Simulation summary

Ir (iridium) [No. 225], substrate-free layer, 1.09 nm thick, parallel to the (110) plane, thickness: 8 atomic layers, top-side adsorbate: ordered H at 9.5 atoms/nm², temperature: 300 K, transport direction: [1-10] by PBEsol + non-self-consistent spin-orbit coupling on rescaled r²SCAN geometries (remark: not checked against measurements) => conductance per unit width in the ballistic limit 20.9 G₀/nm, Sharvin conductance per unit cross section GSh/A 1.50 ×10¹⁵ S/m², specific ballistic conductance (G/A) divided by its bulk value 0.771, conductivity relative to bulk at the same constant relaxation time 0.509
amorphous Si3N4 with 4.3×10¹⁴ cm⁻² NH2 and 4.3×10¹⁴ cm⁻² NH, reaction C6H5S* + H2O → PhSH + OH* at a full inhibitor layer of benzenethiol (bound by PhSH + NH2* → C6H5S* + NH3; 3.4 per nm²), 1.16 nm² periodic slab, gas held at 10 Pa by transition-state theory on ωB97M-V//r²SCAN+rVV10 (remark: r2SCAN+rVV10 missed its lab check on layers' densities and losses; its edge-sharing tetrahedra may be unusually reactive; one patch of a glass that a learned potential made; the slab has a lower form) => Arrhenius Ea of the reaction from the adsorbed state at 250 °C 1.17 eV, log10(k/s⁻¹) from the adsorbed state at 250 °C 1.1, log10(k_rev/s⁻¹) at 250 °C -4.3, kB T² d ln k_des/dT for the gaseous product at 250 °C 0.59 eV, log10(k_des/s⁻¹) of the gaseous product at 250 °C 11.3, log10 of the fraction of impinging molecules that react at 250 °C -13.6
monoclinic hafnium(IV) oxide, H_i-F_O, charge state 0, at the O site coordinated by 3 Hf at 2.04–2.14 Å by r2SCAN (remark: such values missed their lab check) => O 1s initial-state CLS (binding-energy scale, perfect-crystal reference) of one atom at a distance of 3.2 Å from the defect centre -0.07 eV, O 1s initial-state CLS (binding-energy scale, perfect-crystal reference) of one atom at a distance of 3.4 Å from the defect centre 0.00 eV, O 1s initial-state CLS (binding-energy scale, perfect-crystal reference) of one atom at a distance of 3.6 Å from the defect centre 0.02 eV, O 1s initial-state CLS (binding-energy scale, perfect-crystal reference) of one atom at a distance of 4.1 Å from the defect centre 0.17 eV, O 1s initial-state CLS (binding-energy scale, perfect-crystal reference) of one atom at a distance of 4.4 Å from the defect centre 0.25 eV, O 1s initial-state CLS (binding-energy scale, perfect-crystal reference) of one atom at a distance of 4.5 Å from the defect centre 0.20 eV
gas-phase dissociative ionization e⁻ + Ni(MeCp)F → Ni(MeCp) + F⁺ + 2 e⁻ by B2GP-PLYP-D3(BJ)//ωB97X-D3(BJ) (remark: not checked against measurements) => reaction threshold energy from thermochemistry at 0 K 22.06 eV
4H-carborundum, Os_Si center, quasi-cubic (k) Si site, total magnetic moment 1 μB for q = +1 and 0 μB for q = 0, metastable configuration for q = 0 by DD-r²SCAN (remark: from an extrapolated curve; such barriers missed their lab check, and real ones can be far lower) => ΔEb for hole capture, q = 0 (classical, from potential energy curves along the configuration coordinate) 1.07 eV
amorphous SiO2 with 4.1 OH per nm², reaction O-H* + MoCl5 → O-MoCl4* + HCl at a full inhibitor layer of trimethoxy(propyl)silane (bound by Si(nPr)(OMe)3 + H* → SiC5H13O2* + CH4O; 2.8 per nm²), less one molecule per cell,, 1.45 nm² cell by HSE06-D3(BJ)//r²SCAN+rVV10 (remark: not checked against measurements; one patch of a glass that a learned potential made; the slab has a lower form) => transition-state energy referenced to the reactants at infinite separation -0.16 eV, activation barrier relative to the adsorbed state 1.06 eV, shift of the transition-state energy by the inhibitor, inhibited less uninhibited surface, each at its best site 0.35 eV, adsorbed-product state energy with respect to the isolated reactants -0.40 eV, energy of the separated products relative to the separated reactants -0.14 eV
SiO2 on Si3N4, O vacancy (charge +2; 0.4 Å into the amorphous Si3N4 from the interface; nearest its centre are Si at 2.2 Å, O at 2.3 Å and N at 2.6 Å) in a stack by PBEsol on HSE06 geometries (remark: atoms' shifts narrowly missed their lab check; one small model of the interface) => initial-state N 1s binding energy shift due to the defect, for a single atom 2.8 Å from the defect centre 1.00 eV, initial-state O 1s binding energy shift due to the defect, for a single atom 2.9 Å from the defect centre 0.90 eV, initial-state O 1s binding energy shift due to the defect, for a single atom 3.0 Å from the defect centre 2.37 eV, initial-state N 1s binding energy shift due to the defect, for a single atom 3.0 Å from the defect centre 1.01 eV, initial-state Si 2p binding energy shift due to the defect, for a single atom 3.1 Å from the defect centre 1.49 eV, initial-state N 1s binding energy shift due to the defect, for a single atom 3.1 Å from the defect centre 0.94 eV
SrTiO3 (strontium titanium trioxide) [No. 221], cubic perovskite structure, in tension along [100], other stresses relaxed by r2SCAN (remark: in r2SCAN the structure is unstable, or nearly so, even before it's strained) => lateral strain in the [010] direction at 15% elongation -2.6 %, lateral strain in the [010] direction at 17.5% elongation -2.9 %, lateral strain in the [010] direction at 20% elongation -3.2 %, lateral strain in the [010] direction at 22.5% elongation -3.4 %, lateral strain in the [010] direction at 25% elongation -3.6 %, lateral strain in the [010] direction at 27.5% elongation -3.8 %
[Zn(NH3)6]²⁺ in aqueous solution, octahedral coordination, spin singlet by ωB97M-V/SMD//B3LYP-D4 with no outer waters => energy of the highest occupied molecular orbital -9.992 eV, energy of the lowest unoccupied molecular orbital (which may be diffuse) 0.691 eV, solvation energy from a continuum solvent model -770.7 kJ mol⁻¹, dipole moment about the center of mass 0.03 D
gas-phase dissociative ionization e⁻ + AlH(OMe) → Al(OMe) + H⁺ + 2 e⁻ by ωB97M-V//ωB97X-D3(BJ) (remark: not checked against measurements) => reaction threshold energy from thermochemistry at 0 K 14.73 eV
Ti + Sn system (two neutral atoms in free space), lowest-energy electronic solution found, vs. two non-interacting atoms by scalar-relativistic r²SCAN (remark: not checked against measurements; r2SCAN's free Ti atom has a configuration that isn't the lowest in CCSD(T)) => pair interaction energy at an interatomic distance of 1.6 Å 13.24 eV, pair interaction energy at an interatomic distance of 1.8 Å 5.125 eV, pair interaction energy at an interatomic distance of 2 Å 1.241 eV, pair interaction energy at an interatomic distance of 2.2 Å -0.691 eV, pair interaction energy at an interatomic distance of 2.4 Å -1.608 eV
β-gallium sesquioxide [No. 12], N_i center, charge +3, atom: N with 3 O at 1.39 to 1.44 Å and 2 Ga at 2.29 to 2.30 Å, part of the defect by r2SCAN (remark: metastable, as the same atoms form a lower defect) => ground-state Bader charge of N 0.36 e